r2SCAN meta-GGA gives RaBa2Lu2UO9 [P63/mmc, hexagonal] a formation energy of -3.43 eV/atom.

r2SCAN+D4 gives NO2 [P-1] a formation energy of -0.20 eV/atom.

r2SCAN+rVV10 predicts that Pb2MnNbO6 [P21/c, monoclinic] has a formation energy of -2.11 eV/atom.

r2SCAN+U predicts that Ra2NiPoO6 [R-3m, rhombohedral] has a formation energy of -1.91 eV/atom.

Measurements on Rb2S (Fm-3m) find a formation enthalpy of -1.2 eV/atom (298 K). HSE06 hybrid DFT gives antifluorite dirubidium sulfide a formation energy of -1.09 eV/atom.

HSE06 hybrid DFT predicts that RaAgSeF [Cmme, orthorhombic] has a formation energy of -2.10 eV/atom.

DFT (PBE) predicts that NaSn2As2 [R-3m, rhombohedral] has a formation energy of -0.26 eV/atom.

DFT (PBEsol) gives RuRhSiAs [Pmn21, orthorhombic] a formation energy of -0.59 eV/atom.